{"formula": "GdNiAl", "sg": "P-62m", "xc": "DFT-HSE06", "calculated band gap [eV]": 0.0}